r²SCAN run on GeO₈Ru₃ (Immm, #71) finished: elongation of the equilibrium morphology = 1.01, equilibrium crystal shape (ECS) flatness = 1.433, dominant facet family's share of the equilibrium crystal shape (ECS) area = 29 %, average surface energy of the equilibrium crystal shape = 1.44 J m⁻², 5 nm particle formation energy = -1.199 eV/atom, ECS sphericity = 0.91
r²SCAN run on lanthanum lutetium oxide (LaLuO₃) (Pnma, #62) finished: elongation of the equilibrium morphology = 1.04, equilibrium crystal shape (ECS) flatness = 1.04, average surface energy of the equilibrium crystal shape = 1.225 J m⁻², 5 nm particle formation energy = -3.639 eV/atom, ECS sphericity = 0.93
r2SCAN+rVV10 run on HfZn (Pm3̄m, #221) finished: elongation of the equilibrium morphology = 1, equilibrium crystal shape (ECS) flatness = 1, dominant facet family's share of the equilibrium crystal shape (ECS) area = 38.9 %, average surface energy of the equilibrium crystal shape = 2.28 J m⁻², 5 nm particle formation energy = 0.062 eV/atom, ECS sphericity = 0.98
r²SCAN run on FePt₂ (I4/mmm, #139) finished: elongation of the equilibrium morphology = 1, equilibrium crystal shape (ECS) flatness = 1.27, dominant facet family's share of the equilibrium crystal shape (ECS) area = 48 %, average surface energy of the equilibrium crystal shape = 1.88 J m⁻², 5 nm particle formation energy = -0.090 eV/atom, ECS sphericity = 0.93
r2SCAN+rVV10 run on Au₂BiSr₂ (Cmmm, #65) finished: elongation of the equilibrium morphology = 1.16, equilibrium crystal shape (ECS) flatness = 1.061, dominant facet family's share of the equilibrium crystal shape (ECS) area = 27 %, average surface energy of the equilibrium crystal shape = 0.75 J m⁻², 5 nm particle formation energy = -0.701 eV/atom, ECS sphericity = 0.94
r²SCAN run on chromium tetraboride (CrB₄) (Pnnm, #58) finished: elongation of the equilibrium morphology = 1.19, equilibrium crystal shape (ECS) flatness = 1.22, dominant facet family's share of the equilibrium crystal shape (ECS) area = 48 %, average surface energy of the equilibrium crystal shape = 2.96 J m⁻², 5 nm particle formation energy = -0.093 eV/atom, ECS sphericity = 0.90
r²SCAN run on AlFe₂O₆ (P321, #150) finished: elongation of the equilibrium morphology = 1, area fraction of {0001} facets in the Wulff shape = 0.0 %
r2SCAN+rVV10 run on stannite Cu2HgGeTe4 (I-42m) finished: elongation of the equilibrium morphology = 1, equilibrium crystal shape (ECS) flatness = 1.09, dominant facet family's share of the equilibrium crystal shape (ECS) area = 24 %, average surface energy of the equilibrium crystal shape = 0.487 J m⁻², 5 nm particle formation energy = -0.017 eV/atom, ECS sphericity = 0.97
r²SCAN run on C₂Hf₃Zr (R3̄m, #166) finished: elongation of the equilibrium morphology = 1, equilibrium crystal shape (ECS) flatness = 1.285, average surface energy of the equilibrium crystal shape = 1.99 J m⁻², 5 nm particle formation energy = -0.450 eV/atom
r²SCAN run on B₂MnW₂ (P4/mbm, #127) finished: elongation of the equilibrium morphology = 1.05, equilibrium crystal shape (ECS) flatness = 1, dominant facet family's share of the equilibrium crystal shape (ECS) area = 32 %, average surface energy of the equilibrium crystal shape = 3.27 J m⁻², 5 nm particle formation energy = -0.160 eV/atom, ECS sphericity = 0.96
r2SCAN+rVV10 run on Ni₆Pr₁₂Sb (Im3̄, #204) finished: elongation of the equilibrium morphology = 1, equilibrium crystal shape (ECS) flatness = 1, average surface energy of the equilibrium crystal shape = 1.06 J m⁻², 5 nm particle formation energy = -0.080 eV/atom, ECS sphericity = 0.97, area fraction of {100} facets in the Wulff shape = 10.7 %
r²SCAN run on PaPt8 (I4/mmm) finished: elongation of the equilibrium morphology = 1.04, equilibrium crystal shape (ECS) flatness = 1, dominant facet family's share of the equilibrium crystal shape (ECS) area = 43.9 %, average surface energy of the equilibrium crystal shape = 1.66 J m⁻², 5 nm particle formation energy = -0.342 eV/atom, ECS sphericity = 0.95
r²SCAN run on nickel(III) fluoride (NiF₃) (R3̄, #148) finished: elongation of the equilibrium morphology = 1.07, equilibrium crystal shape (ECS) flatness = 1
r2SCAN+rVV10 run on F₁₃Na₅Zr₂ (C2/m, #12) finished: elongation of the equilibrium morphology = 1.06, equilibrium crystal shape (ECS) flatness = 1.22, dominant facet family's share of the equilibrium crystal shape (ECS) area = 23 %, average surface energy of the equilibrium crystal shape = 0.555 J m⁻², 5 nm particle formation energy = -3.555 eV/atom, ECS sphericity = 0.93
r2SCAN+rVV10 run on Ba3Bi4 (Cmcm) finished: elongation of the equilibrium morphology = 1.08, equilibrium crystal shape (ECS) flatness = 1.02, dominant facet family's share of the equilibrium crystal shape (ECS) area = 24 %, average surface energy of the equilibrium crystal shape = 0.523 J m⁻², 5 nm particle formation energy = -0.822 eV/atom, ECS sphericity = 0.96
r²SCAN run on GeNZr₃ (Cmcm, #63) finished: elongation of the equilibrium morphology = 1.18, equilibrium crystal shape (ECS) flatness = 1.03, dominant facet family's share of the equilibrium crystal shape (ECS) area = 46 %, average surface energy of the equilibrium crystal shape = 1.872 J m⁻², 5 nm particle formation energy = -1.047 eV/atom, ECS sphericity = 0.92
r2SCAN+rVV10 run on BiPd₂Te₂ (P6₃/mmc, #194) finished: elongation of the equilibrium morphology = 1, equilibrium crystal shape (ECS) flatness = 2.19, dominant facet family's share of the equilibrium crystal shape (ECS) area = 43 %, average surface energy of the equilibrium crystal shape = 0.577 J m⁻², 5 nm particle formation energy = -0.215 eV/atom, ECS sphericity = 0.84